According to DFT-LDA, rock-salt CaO with 4 Sr for Ca in 16 formula units (one quasi-random cell, stress-free, space group Fmm2, pseudocubic axes a ≤ b ≤ c, single domain at 0 K and fixed strain) (remark: not checked against measurements) has a c-axis large-signal dielectric constant κ for a ±1 MV/cm field swing of 17.8, an induced polarization along c at 1 MV/cm of 1.49 μC cm⁻² and an energy stored per unit volume in a 1 MV/cm field parallel to c of 0.74 J/cm³.